Compound, Symmetry, Theory, Remark, "E_mix (ref. FeSn₂ and CoSn₂, both I4/mcm) [meV/atom]"
FeCoSn₄, I422, vdW-DF-C09, doubtful: it includes the strain energy of another functional's geometry, 26.98